Calculated properties

Crystal, Symmetry, Functional, Remark, Result
CaYNi4P4, P4/mmm, r2SCAN, -, per-atom electron population of the occupied Y(4d) states 2.3; per-atom electron population of the occupied Ni(3d) states 8.9; mean energy of the filled nickel 3d states measured from the Fermi level -2.41 eV; per-atom electron population of the occupied P(3p) states 3.9; mean energy of the filled phosphorus 3p states measured from the Fermi level -5.06 eV
PuVO3, P-1, r2SCAN+U shifted to the HSE06 gap, -, refractive index at 589 nm nearly normal to the ac plane 2.44; index of refraction at 589 nm along a principal axis tilted 25° from a 2.57; principal index of refraction at λ = 589 nm with vibration direction 25° from c 2.89
C4H16Cl2N2O10, P21/c, r2SCAN+rVV10, -, me* (DOS) 0.86 mₑ; Nc at 300 K 2e+19 per cm³; energy separation to the next conduction band 0.24 eV; hole effective mass 50 mₑ; mh* (DOS) 22 mₑ; VB effective density of states at 300 K 2.6e+21 per cm³
C8H7BrClNO, P21/c, r2SCAN+rVV10, -, E_form -0.17 eV per atom
Cs2NdTmSe4, P2/m, r2SCAN+rVV10, 4f levels left out, ΔE_hull 10 meV atom⁻¹; crystallographic density Dx 5.70 g/cc
LaAuTe, P4/nmm, r2SCAN+rVV10, -, density of states at the Fermi level with spin-orbit coupling 0.07 per eV per atom
Cs4RbBr5, I4/mmm, HSE06, -, computed electronic band gap 5.52 eV
La2InSi2, Pbam, r2SCAN, -, DOS at EF 0.36 per eV per atom
Ba3ScNp2O9, Cm, r2SCAN, -, me* (DOS) 7.2 mₑ; Nc at 300 K 4.9e+20 per cm³; energy difference from the first conduction band to the next with the same spin 0.01 eV; energy offset to the CBM of the other spin channel 0.45 eV; hole effective mass 15 mₑ; mh* (DOS) 8.3 mₑ
Mo2Ru3Ga, P4/mmm, r2SCAN, "metallic, and in good metals electrons carry most of the heat", bulk/shear modulus ratio 2.54; compressional wave velocity 6.15 km/s; transverse wave speed cT 3.12 km/s; Debye sound velocity vD 3.50 km/s; Debye temperature TD 430 K; minimum lattice contribution to the thermal conductivity 1.2 W/(m·K)
Tl5I4Cl, I4, r2SCAN+rVV10, -, me* (DOS) 0.94 mₑ; Nc at 300 K 2.3e+19 per cm³; energy separation to the next conduction band 0.52 eV; hole effective mass 0.49 mₑ; mh* (DOS) 1.2 mₑ; VB effective density of states at 300 K 3.2e+19 per cm³
Sr2Sn(Se4)(OH)6·6H2O, P-1, r2SCAN+rVV10, -, elastic stiffness constant C11 60.8 GPa; elastic stiffness constant C12 30.3 GPa; elastic stiffness constant C13 18.6 GPa; elastic stiffness constant C22 63.4 GPa; elastic stiffness constant C23 13.5 GPa; elastic stiffness constant C33 65.4 GPa